DFT results

With r2SCAN+rVV10, we obtain for Fd-3m Ti2C(100) on P63/mmc LaSeF(10-10) (remark: this method failed a lab check: work of separation) a separation work of 0.91 J/m^2.

With r2SCAN+rVV10, we obtain for tetragonal GeO2 (100)/CaSe (100) a separation work of 0.37 J/m^2, a shortest interfacial contact distance of 2.70 angstrom and a dipole potential step across the interface of 1.05 eV.